Simulation summary

* hydroxylated monoclinic HfO2(-111), with 2.3 terminal OH and 2.3 bridging OH per nm², surface O atom (bonded to 3 Hf, and to Ta of the adsorbate; 1.2 Å below the adsorbate-free surface's top heavy atom) beside intact adsorbed TaF5, coverage 0.76 per nm²: HSE06 ΔSCF on r²SCAN+rVV10 geometries (remark: its lab check passed, but had no case like this; partly dissociated, with a bond stretched by over 18%; a bond of the surface opens) core-level O 1s binding energy (from the vacuum level of the adsorbate-free surface, calibrated to one measured line) 535.97 eV, core-level O 1s binding-energy shift (relative to the substrate's own line) 0.77 eV